{"compound": "a-InGaZnO (In:Ga:Zn = 1:3:2)", "system": "O atom (bonded to 1 In and 2 Ga at 1.91 to 2.09 Å), melt-quench model no. 3, without defects", "method": "LAK on r2SCAN geometries", "remark": "such values missed their lab check; a learned potential made the glass", "oxygen-17 quadrupolar coupling C_Q [MHz]": 4.52}
{"compound": "parallel bilayer of PtS2 on H-MoTe2 sliding from AbA BcA to AbA CaB stacking", "system": "stacking listed bottom to top, anions in uppercase, layers strained to a common in-plane lattice constant", "method": "r2SCAN+rVV10", "remark": "not checked against measurements", "sliding barrier (out of AbA BcA stacking) [meV per unit cell]": 30.51, "sliding barrier per area (out of AbA BcA stacking) [meV/Å²]": 2.824, "interlayer sliding barrier starting from the AbA CaB configuration [meV per unit cell]": 13.57, "peak interlayer shear stress (out of AbA BcA stacking) [MPa]": 652}
{"compound": "gas-phase ion-pair formation e⁻ + InMeI2 → InI2⁻ + CH3⁺ + e⁻", "method": "CCSD(T)//ωB97X-D3(BJ)", "remark": "not checked against measurements", "0 K thermochemical threshold energy [eV]": 9.01}
{"compound": "low quartz (silicon(IV) oxide)", "system": "substitutional nitrogen on the oxygen site neighboring substitutional gallium on the silicon site, charge state 0, total spin 1, approximate point group C1", "method": "PBEsol on HSE06 geometries", "total spin population on the Ga atoms [electrons]": 0.00, "total spin population on the N atoms [electrons]": 1.69, "total spin population on the O atoms [electrons]": 0.30, "total spin population on the Si atoms [electrons]": 0.02}
{"compound": "clean TiN(100) surface", "system": "tetrakis(dimethylamido)molybdenum adsorbed on a full inhibitor layer of acetic acid (bound by AcOH → C2H3O2* + ½ H2; 5.6 per nm²), in-plane cell area 1.78 nm²", "method": "r2SCAN+rVV10", "remark": "its electronic state is in doubt", "shortest H···H distance between the molecule and an inhibitor [Å]": 2.25, "elevation of the precursor's Mo above the highest non-hydrogen atom of the undisturbed layer [Å]": 3.4, "net Bader charge on the adsorbed molecule [e]": 0.16}
{"compound": "4H-SiC", "space_group": "P63mc", "system": "Mn on Si's site, on the quasi-cubic site of Si, net spin 3 μB at charge 0 and 4 μB at charge -1", "method": "DD-r2SCAN", "charge-state transition level (0/-1) referenced to the VBM [eV]": 1.67, "charge-state transition level (0/-1) under the CBM [eV]": 1.84}
{"compound": "TiCl₄ adsorbed on the Cl-precovered Si-terminated C54-TiSi₂(111) surface (10.3 Cl/nm²)", "system": "slab cell with a surface area of 1.36 nm²", "method": "RPBE//rev-vdW-DF2", "remark": "may include a further rebuilding of the surface; a rough estimate, and no saddle; the path's top lies elsewhere", "E_pen through the adlayer (relative to the gas phase) [eV]": 1.90}
{"compound": "Ni(111) with adsorbed CHCHCHC", "method": "RPBE//rev-vdW-DF2", "remark": "the same calculation in rev-vdW-DF2 missed its lab check", "formation energy ΔEf with respect to gaseous CH₄ and H₂ [eV]": 5.91}